Computed values

[r2SCAN] cubic InP in F-43m, #216, P-on-In antisite paired with a P-on-In antisite, charge 0, C1 symmetry, local vibrational mode: the highest of 15 found about its light atoms (remark: further local modes may be missing): mode kinetic-energy fraction on the defect's P with the smaller nearest P-P separation = 0.55, fraction of the mode's kinetic energy on one P atom 2.22 Å from the defect P atom = 0.26, fraction of the mode's kinetic energy on one P atom 2.19 Å from the defect P atom = 0.16, θ from ⟨110⟩ of the vibrational motion, defect P with the shorter distance to its nearest P = 12 °